amorphous In-Ga-Zn oxide (In:Ga:Zn = 2:3:1), Ga atom (bonded to 4 O; 3.90 Å from the defect) at an O vacancy (charge 0; the missing O was bonded to 1 In, 1 Ga and 1 Zn; nearest metals In at 1.8 Å, Ga at 2.0 Å, Zn at 2.2 Å, In at 3.3 Å and In at 3.5 Å) by HSE06 on r²SCAN geometries (remark: such values missed their lab check; a learned potential made the glass; includes a lasting rearrangement of the glass) → quadrupole coupling C_Q of ⁷¹Ga 20.3 MHz
Ge–Ge bond rupture on OH⁻ attack in aqueous medium (germanium represented by the cluster Ge(GeH3)(OH)F–GeH3), 3 added explicit waters, c(etchant) = 1 mol/L, along the associative path by ωB97M-V/SMD//B3LYP-D4 (remark: this method missed its lab check) → Gibbs energy of the product complex relative to the separated reactants (25 °C) -26.8 kJ/mol
reaction 5 Al(CH3CH(CH2)CH3)3(g) + Ti(N(CH3)2)2Cl2(g) → Al3Ti(s) + 2 AlCl(g) + 15 CH3C(CH2)CH3(g) + 2 CH3NCH2(g) + 17/2 H2(g) by ωB97M-V with measured sublimation enthalpies and rev-vdW-DF2's formation energy of the solid (remark: this method missed its lab check) → reaction enthalpy at 298 K 14.49 eV
RuO2 (ruthenium(IV) oxide) [P42/mnm], B bound to the Ru vacancy by r²SCAN+rVV10 on rescaled r²SCAN geometries (remark: not checked against measurements; run without spin, though r2SCAN would give the crystal moments) → log10 of the vacancies per host atom needed to trap half of the B (100 °C) -41.5, log10 of the vacancies per host atom needed to trap half of the B (400 °C) -23.3, log10 of the vacancies per host atom needed to trap half of the B (800 °C) -14.9
3C-SiC [F-43m], F on C's site, net spin 1 μB at charge +2 and 0 μB at charge +1 by DD-r²SCAN (remark: one vibration describes it poorly; such barriers missed their lab check, and real ones can be far lower) → Marcus capture barrier (hole capture at charge +1) 0.10 eV
gas-phase oxidative addition WCp2 + NH3 → WH(NH2)Cp2 by transition-state theory with Eckart tunneling on PW6B95-D3(BJ)//ωB97X-D3(BJ) (remark: the same calculation in ωB97M-V missed its lab check on rates; needs a change of spin, so may be far slower; another path, which needs no crossing of spins, may set the rate; may be far slower at low pressure; strong spin-orbit coupling is left out) → log10 of the rate constant in cm³ molecule⁻¹ s⁻¹ (100 °C, singlet path, high-pressure limit) -17.2, log10 of the rate constant in cm³ molecule⁻¹ s⁻¹ (200 °C, singlet path, high-pressure limit) -16.5, log10 of the rate constant in cm³ molecule⁻¹ s⁻¹ (300 °C, singlet path, high-pressure limit) -15.9, log10 of the rate constant in cm³ molecule⁻¹ s⁻¹ (400 °C, singlet path, high-pressure limit) -15.5
Nb adatom on a freestanding 2H-WSe2 monolayer by HSE06 (remark: a charge is only barely stable) → highest stable charge 1 e, lowest stable charge -1 e
amorphous Al2O3 on amorphous InGaZn4O7, In on Al's site (charge 0; 0.9 Å into the amorphous Al2O3 from the interface; nearest its centre are In at 0.0 Å, O at 2.0 Å and O at 2.0 Å) in a stack by PBEsol on HSE06 geometries (remark: atoms' shifts narrowly missed their lab check; one small model of the interface) → initial-state O 1s binding-energy shift caused by the defect (one atom 2.0 Å from the defect's centre, the 3rd highest in value of 3 sorts there) -0.01 eV, initial-state O 1s binding-energy shift caused by the defect (one atom 2.0 Å from the defect's centre, the 2nd highest in value of 3 sorts there) 0.05 eV, initial-state O 1s binding-energy shift caused by the defect (one atom 2.0 Å from the defect's centre, the highest in value of 3 sorts there) 0.19 eV, initial-state O 1s binding-energy shift caused by the defect (one atom 2.1 Å from the defect's centre) -0.13 eV, initial-state Zn 2p binding-energy shift caused by the defect (one atom 3.1 Å from the defect's centre) -0.05 eV, initial-state Al 2p binding-energy shift caused by the defect (one atom 3.2 Å from the defect's centre, the 3rd highest in value of 3 sorts there) -0.17 eV